First-principles data

Crystal & Space group & Case & Theory & Remark & Result \\
\hline
C2H5 adsorbate on the N/Ti-terminated TiN(100) facet & - & - & r2SCAN+rVV10//rev-vdW-DF2 & the same calculation in rev-vdW-DF2 missed its lab check & formation energy relative to CH4(g) and H2(g) 1.19 eV \\
wurtzite GaN & P63mc & Au on Ga's site, charge +1, 3 unpaired electrons & r2SCAN meta-GGA & - & separation between the gold atom and each of its 4 nearest nitrogen atoms 2.13 angstrom; longitudinal force constant ΦL(Au–N) for the 4 N atoms nearest to Au 4.6 eV/Å² \\
isolated neutral Tc–Pb atom pair & - & lowest state found, E(AB) − E(A) − E(B) & scalar-relativistic PBE0 & not checked against measurements & pair potential V(r) at r = 0.9 Å 464.8 eV; pair potential V(r) at r = 1 Å 293.9 eV \\
ZnS (111) & F-43m & stepped cleavage, slab 18.7 Å thick, in-plane lattice vectors of 7.63 and 7.63 Å at 60° to each other, sulfur atom 0.74 Å deeper than the top atom of one face & r2SCAN meta-GGA & may depend on the slab's thickness & net Bader charge -0.89 e; shortest S-Zn interatomic distance 2.265 angstrom \\
ZnO & - & oxygen monovacancy next to an oxygen monovacancy, charge +1, spin 1/2, about C1 symmetry, nucleus: Zn with 3 O at 1.93 Å, 3.3 Å from the atom with the most spin & r2SCAN on HSE06 geometries & this charge is never the stable one; the isotropic part lacks core polarization & ⁶⁷Zn isotropic hyperfine interaction A_iso 65.0 MHz; ⁶⁷Zn dipolar hyperfine coupling T (A∥ = a_iso + 2T) 5.62 MHz \\
aqueous reaction between the HF2⁻ anion and Si(CH2SiH3)(OH)2-CH2SiH3 (a cluster analogue of SiC or SiCO) that breaks the Si–C linkage & - & extra explicit waters: 3, etchant: 1 M, mechanism: associative & ωB97M-V/SMD//B3LYP-D4 & this method missed its lab check & gas-phase electronic energy component of the Gibbs free energy of activation at 25 °C -29.2 kJ/mol; continuum solvation correction ΔΔG_solv to the free-energy barrier at 25 °C 113.3 kJ/mol; zero-point component ΔE_ZPE of the Gibbs activation energy at 25 °C 7.1 kJ/mol; thermal correction to ΔH‡ at 25 °C (ZPE not included) -2.1 kJ/mol; entropy correction (-TΔS) to the Gibbs activation energy at 25 °C 58.9 kJ/mol \\
slab model of the monoclinic HfO2 (100) surface (P21/c, free-standing, 6 cation layers) & - & NH3 adsorbed on both faces, 1 per 27 Å² on each & HSE06 on r2SCAN+rVV10 geometries & not checked against measurements; sensitive to the arrangement of H & absolute value of the vacuum-level discontinuity across the film 0.01 eV; ΔIP vs. bare film (bulk VBM reference, mean of both surfaces) -2.12 eV \\
splitting of surface-bound MoOCl4 into adsorbed MoOCl3 and one chlorine adatom on the silicon-terminated (112) face of tetragonal MoSi2 precovered with 19.4 molybdenum atoms per square nanometer & - & A = 1.24 nm² & optB88-vdW//rev-vdW-DF2 & the same calculation in rev-vdW-DF2 missed its lab check on clean surfaces' barriers; the saddle has no imaginary mode on a rigid slab; an earlier saddle may be higher; the top lies below the separated reactants or products & transition-state energy relative to the gas-phase reactant -7.75 eV \\
the aqueous cleavage of the Si-O bond of Si(OCH3)2(CH2CH2CH3)-OCH3 by acid hydrolysis with H3O⁺ & - & 3 further explicit waters, etchant at 1 mol/L, associative path & ωB97M-V/SMD//B3LYP-D4 & this method missed its lab check; probably too high, as the hydronium must stay beside the bond & Gibbs energy of activation at 25 °C taken as the largest increase from the reactants or any preceding minimum 83.1 kJ/mol; lg(k/s⁻¹) per bond from Eyring theory at 25 °C and c(etchant) = 1 mol/L -1.8; log_10 of the per-bond second-order Eyring rate constant (M⁻¹ s⁻¹) at 25 °C in the dilute limit -1.8 \\
amorphous Si3N4 with surface densities of 4.3 NH2 and 4.3 NH per nm² & - & tetrakis(dimethylamido)hafnium adsorbed on a full inhibitor layer of 1,2,4-triazole (bound by triazole + NH2* → C2H2N3* + NH3; 3.4 per nm²), supercell area of 1.16 nm² & r2SCAN+rVV10 & not checked against measurements; one patch of a glass that a learned potential made; the slab has a lower form & molecular E_ads, negative for exothermic adsorption -1.17 eV \\
reaction SiF* → F* + Si* on Si-terminated TaSi2(10-12) & - & - & harmonic transition-state theory on r2SCAN+rVV10//rev-vdW-DF2 & the same calculation in rev-vdW-DF2 missed its lab check on barriers; the surface itself rearranges; the barrier may be too low, as DFT didn't follow the whole path; a much lower path may exist & log10(kf/s⁻¹) at 200 °C -2.4; log10(kf/s⁻¹) at 300 °C 0.3; log10(kf/s⁻¹) at 400 °C 2.2; common logarithm of the rate constant of the back reaction in s⁻¹ per site, at 300 °C and unit coverages 3.0 \\
initially bare Al(110), after adsorbing 13.3 Br per nm² & - & reaction Br(g) → Br(surface), 0.90 nm² cell & RPBE//r2SCAN+rVV10 & r2SCAN+rVV10 missed its lab check; a rebuilt layer, which a real surface needn't reach & mean energy of reaction for building up this coverage from zero -2.62 eV \\
the reaction BC* → B* + C* on Ru(10-15) & - & - & harmonic transition-state theory on RPBE//rev-vdW-DF2 & - & log10(kf/s⁻¹) at 200 °C 2.6; log10(kf/s⁻¹) at 300 °C 4.4; log10(kf/s⁻¹) at 400 °C 5.6; common logarithm of the rate constant of the back reaction in s⁻¹ per site, at 300 °C and unit coverages 2.8 \\
the gas-phase dissociative ionization e⁻ + Fe(OH)2 → Fe(OH) + OH⁺ + 2 e⁻ & - & - & ωB97M-V//ωB97X-D3(BJ) & not checked against measurements; a ground state's spin is unsure & thermochemical threshold at 0 K 17.64 eV \\
gaseous WF4(SH) & - & name: tetrafluoro(sulfanyl)tungsten & ωB97M-V//ωB97X-D3(BJ) & not checked against measurements; a ground state's spin is unsure & adiabatic EA 2.07 eV \\
gaseous NbBr & - & name: niobium monobromide & CCSD(T)//ωB97X-D3(BJ) & not checked against measurements; a ground state's spin is unsure & adiabatic EA 1.18 eV; anion vertical detachment energy 1.30 eV \\
a-Al2O3/a-InGaZnO4 interface with a nearby oxygen vacancy & - & 2.5 Å into the a-InGaZnO4 from interface 2 & HSE06 hybrid DFT & one site in one model; one charge is only metastable; the glass itself may hold the carrier; a nearby site is lower; a lower state of another sort isn't counted; a lower structure may be missing; this method missed its lab check & (+2/+1) charge transition level above the VBM of amorphous InGaZnO4 3.24 eV \\
interstitial O near the interface of amorphous HfO2 on amorphous In3GaZn2O8 & - & 2.8 Å into the amorphous HfO2 from interface 1, bonded to 3 Hf + 1 O at charge +2, bonded to 3 Hf at charge -2 & HSE06 hybrid DFT & one site in one model; the defect moves or rebonds away from this site & spin-only total magnetic moment of the supercell, charge state -1 1 Bohr magnetons; shortest bond length of the O atom, to Hf, charge state -1 2.098 angstrom; q_IAO(O), charge state -1 -0.81 e; largest atomic Hirshfeld spin population, on O, charge state -1 0.69 Bohr magnetons \\
In-Ga-Zn oxide (amorphous, 5:1:3 metal atomic ratio) & - & O atom (bonded to 2 In, 1 Ga and 1 Zn at 1.96 to 2.53 Å), no defects, quench #4 & LAK on r2SCAN geometries & such values missed their lab check; a learned potential made the glass; the sign means little, as η is near 1 & ¹⁷O quadrupole coupling constant (C_Q) 2.60 MHz \\
interstitial O in a stack of amorphous HfO2 between TaN(001) electrodes with 4.8 more O per nm² & - & 3.2 Å inside the electrode from interface 1, 8.0×10¹³ per cm² & r2SCAN meta-GGA & one site in one model; includes a wider rearrangement of the stack; not checked against measurements & formation energy at the Fermi energy of the electrode, using the O2 molecule as the chemical potential reference -2.19 eV \\
gas-phase dissociation WEtF5 → WF5 + C2H5 & - & - & ωB97M-V//ωB97X-D3(BJ) & not checked against measurements & bond dissociation energy (BDE) at 0 K 1.85 eV \\
LiNbO3-type LiTaO3 & - & substitutional nitrogen impurity at the oxygen site & HSE06 hybrid DFT & - & d_min(N–O), q = +5 1.24 angstrom; magnitude of the N displacement from its lattice site for defect charge +5 1.51 angstrom; d_min(N–O), q = +4 1.35 angstrom; magnitude of the N displacement from its lattice site for defect charge +4 1.54 angstrom; d_min(N–Ta), q = -1 1.87 angstrom; magnitude of the N displacement from its lattice site for defect charge -1 0.04 angstrom \\
SiBrN(CH3)2(ads) → N(CH3)2(ads) + SiBr(ads) on NbSi2(10-12) with Si termination & - & - & harmonic transition-state theory on RPBE//rev-vdW-DF2 & - & log10(kf/s⁻¹) at 200 °C 10.1; log10(kf/s⁻¹) at 300 °C 10.7; log10(kf/s⁻¹) at 400 °C 11.1; common logarithm of the rate constant of the back reaction in s⁻¹ per site, at 300 °C and unit coverages 7.1 \\
pristine W(110) & - & reaction MoF6 → MoF5* + F* at a full inhibitor layer of aniline (bound by aniline → C6H6N* + ½ H2; 2.0 per nm²), A = 1.48 nm², P = 10 Pa & transition-state theory on r2SCAN+rVV10 & not checked against measurements; an unconfirmed saddle; with estimated vibrations & Arrhenius parameter Ea for the rate constant from the adsorbed state at 400 °C 0.32 eV; log10 of the prefactor of the reaction from the adsorbed state in s⁻¹ at 400 °C 13.2; log10 of the rate constant from the adsorbed state in s⁻¹ at 400 °C 10.8; log10 of the reaction probability at 400 °C 0.0 \\
low-density a-InGaZnO4 (ρ = 5.53 g/cm³) & - & O atom (neighbours In at 2.03 Å (which has 5 O), In at 2.09 Å (6 O), In at 2.16 Å (4 O); 3.35 Å from the defect) at an O vacancy (charge 0; the missing O was bonded to 3 In and 1 Ga; nearest metals In at 1.7 Å, Ga at 1.8 Å, In at 2.4 Å, In at 2.6 Å and Zn at 3.3 Å), broadening of 1 eV, energy axis shifted so the ZnO peak matches experiment & r2SCAN with a full core hole & such values missed their lab check; a learned potential made the glass & O K-edge absorption onset at a cross section of 0.25 Mb 531.23 eV; E_centroid (O K-edge XAS, 528–548 eV) 538.38 eV; O K-edge XANES peak energy (peak 1 of 2) 533.0 eV; position of the 2nd of 2 oxygen K-edge absorption peaks 540.3 eV \\
prereaction adduct in the vapor-phase silylation ScBr3 + Si2H6 → Sc(SiH3)Br2 + SiH3Br & - & singlet state & PBE0-D3(BJ)//ωB97X-D3(BJ) & not checked against measurements & enthalpy relative to the separated reactants at 298 K -52.4 kJ/mol \\
gaseous SnCp(OH) & - & name: (cyclopentadienyl)(hydroxo)tin & binary-encounter-Bethe (BEB) theory on Hartree-Fock orbitals with an ωB97M-V threshold & not checked against measurements & total electron ionization cross section at 10 eV 0.720 Å²; total electron ionization cross section at 12 eV 1.92 Å²; total electron ionization cross section at 15 eV 3.69 Å²; total electron ionization cross section at 20 eV 7.15 Å²; total electron ionization cross section at 30 eV 12.1 Å²; total electron ionization cross section at 50 eV 16.1 Å² \\
originally adsorbate-free diamond(100) with rows of non-buckled dimers in 2×1 order, with 1.0 O nm⁻² added by adsorption & - & reaction 1/2 O2(g) → O(surface), cell area 1.01 nm² & HSE06//r2SCAN+rVV10 & r2SCAN+rVV10 missed its lab check on metals; r2SCAN+rVV10's magnetism here may be an artefact & mean energy of reaction for building up this coverage from zero -2.29 eV \\
Ga2O3 (amorphous) & - & O atom (bonded to 3 Ga; 2.83 Å from the defect) (the lower in coupling of 2 such) at an O vacancy holding one H (charge +1; as H on metal; the missing O was bonded to 3 Ga; nearest metals Ga at 1.8 Å, Ga at 2.0 Å, Ga at 2.9 Å, Ga at 3.0 Å and Ga at 3.4 Å) & HSE06 on r2SCAN geometries & such values missed their lab check; a learned potential made the glass & ¹⁷O quadrupole coupling constant (C_Q) 5.47 MHz \\
4H-SiC & - & substitutional beryllium impurity at the carbon site, quasi-cubic (k) C site, total magnetic moment 2 μB for q = +2 and 3 μB for q = +1, metastable configuration for q = +2 & HISS + one-dimensional multiphonon theory with HSE06 coupling & it has rearranged away from the named sites; one charge is never the lowest (negative U); one vibration describes it poorly; such values missed their lab check badly, and real capture can be far faster & hole capture cross-section σp at 300 K via direct multiphonon emission, defect charge q = +1 before capture 1.9e-16 cm² \\
an isolated pair of neutral Li and Re atoms & - & lowest electronic state found, relative to the separate atoms & scalar-relativistic Hartree-Fock & not checked against measurements & pair potential V(r) at r = 0.4 Å 707.9 eV; pair potential V(r) at r = 0.45 Å 508.7 eV; pair potential V(r) at r = 0.5 Å 372.5 eV; pair potential V(r) at r = 0.6 Å 211.0 eV \\
single N-for-O substitution in an amorphous oxide with cation composition In:Ga:Zn = 2:1:1 & - & O site with Ga–O = 1.87 Å and In–O = 2.10, 2.25 Å before defect formation & HISS & a learned potential made the glass; not checked against measurements, and a related check on crystals missed; one site in one model & reaction energy ΔE for V_O (charge 0) + ½N2 → filled site (charge -1) with EF at the conduction band minimum (negative if favourable) -0.25 eV; reaction energy ΔE for V_O (charge +2) + ½N2 → filled site (charge -1) with EF at the conduction band minimum (negative if favourable) -0.56 eV \\